First-principles data

compound & symmetry & case & functional & remark & result \\
\hline
SrCaHgAs2 & Cmc21 & (010) surface, 17.0 Å film & r²SCAN & - & ionization potential 2.76 eV \\
orthorhombic MoPt$_2$ & Cmcm, no. 63 & tungsten incorporated on the molybdenum sublattice, substitution level 1/12 & HSE & doubtful: it includes the strain energy of another functional's geometry & substitution energy -0.02 eV \\
Li2BF5 & I41/amd & neutral B vacancy, 32-atom cell & r²SCAN & doubtful: the cell, or its vacuum, may be too small for this result & mean outward shift of the defect site's first shell of neighbours 0.419 Å; largest shift of a host atom 0.499 Å \\
trigonal Pb$_2$SnSSe$_2$ (11$\bar{2}$0) surface & P$\bar{3}$m1, no. 164 & 6.3 Å slab & GGA-PBEsol & - & surface energy 0.57 J/m² \\
tetragonal MgGa$_2$SiN$_4$ & I$\bar{4}$2m, no. 121 & cadmium incorporated on the gallium sublattice, substitution level 1/10 & LDA & - & theoretical widest gap near the Fermi level 2.512 eV; theoretical gap between filled and empty levels 0.019 eV \\
triclinic In$_3$N$_2$P & P1, no. 1 & neutral nitrogen interstitial, 24-atom simulation cell & PBE0 & doubtful: the moment doesn't fit the electron count, so bands are partly filled on this k-mesh & theoretical gap between filled and empty levels 0.000 eV; net spin moment of the cell 1.25 μB; largest spin moment on one atom 0.300 μB \\
RhNi3 & Pmmn & (100) surface, 8.2 Å film & r2SCAN+rVV10 & - & density of states within about 0.2 eV of the Fermi level 1.176 states/eV per atom; spin polarisation near the Fermi level -75.16 %; largest spin moment on one atom 0.995 μB \\
Ca2Ru2BC & P4mm & - & r²SCAN & - & bulk modulus 33 GPa \\
tetragonal CdSnWO$_6$ (100) surface & P4$_2$nm, no. 102 & 7.3 Å slab & HSE & - & theoretical smallest direct gap 3.919 eV \\
SnSe & P21/m & - & mBEEF & - & median energy of the optical transitions 2.188 eV \\
MgPt2Ni & I4/mmm & (100) surface, 7.8 Å film & GGA-PBEsol & - & surface energy 1.89 J/m² \\
monoclinic TlZnCl$_3$ & Cc, no. 9 & neutral zinc-on-thallium antisite, 30-atom simulation cell & r2SCAN+rVV10 & doubtful: it relaxed to a cell whose proportions differ from the given one's by over 8% & net spin moment of the cell 1 μB; largest spin moment on one atom 0.365 μB \\
tetragonal Sr$_2$MgIn$_2$ & P4/mbm, no. 127 & tin incorporated on the indium sublattice, substitution level 1/12 & HSE03 & - & density of states within about 0.4 eV of the Fermi level 0.687 states/eV per atom \\
rhombohedral TiMoC$_2$ (10$\bar{1}$0) surface & R$\bar{3}$m, no. 166 & 5.3 Å slab & LDA & - & work function 4.44 eV \\
monoclinic Sc$_3$In$_2$Al$_3$N$_8$ & P2/m, no. 10 & neutral nitrogen monovacancy (site 1 of 3), pure-element reservoirs, 32-atom supercell & HSE & doubtful: it includes the strain energy of another functional's geometry & defect formation energy 4.73 eV \\
stannite Cu$_2$HgGeS$_4$ & I$\bar{4}$2m, no. 121 & tellurium incorporated on the germanium sublattice, substitution level 1/4 & PET-OMat-S+D3(BJ) (machine-learned potential) & - & substitution energy 2.35 eV \\
Ta$_4$AlC$_3$ MAX phase & - & phosphorus incorporated on the carbon sublattice (site 2 of 2), 16.7% P doping & HSE & - & density of states within about 0.4 eV of the Fermi level 0.253 states/eV per atom \\
monoclinic LaScNi$_2$Sn$_2$ & C2/m, no. 12 & neutral carbon at an interstitial site, pure-element reservoirs, 24-atom supercell & GGA-PBEsol & - & defect formation energy 1.61 eV \\
tetragonal LaNiGe$_3$ (100) surface & I4mm, no. 107 & 6.6 Å slab & GGA-PBEsol & - & density of states within about 0.2 eV of the Fermi level 0.519 states/eV per atom \\
Gd2Si2O7 & C2/m & - & PBEsol+SOC & doubtful & largest spin moment on one atom 6.742 μB; largest orbital moment on one atom, in size 0.015 μB \\
rhombohedral GaAl$_4$N$_2$As$_3$ (11$\bar{2}$0) surface & R3m, no. 160 & 5.5 Å slab & HISS & doubtful: the cells may differ in a second way, such as a distortion that only some of them made, so their differences needn't come from the stated change & theoretical band gap 1.50 eV \\
Ti2Rh & Cmcm & - & r²SCAN & - & lattice constant a 3.112 Å; lattice constant b 13.36 Å; lattice constant c 4.390 Å \\
trigonal ScAg$_2$InO$_4$ (10$\bar{1}$0) surface & P$\bar{3}$m1, no. 164 & 11.2 Å slab & HSE & - & ionization potential 6.07 eV \\
KLiHgF6 & P312 & neutral K interstitial, 27-atom cell, from the pure elements & r2SCAN+SOC & - & defect formation energy -5.60 eV \\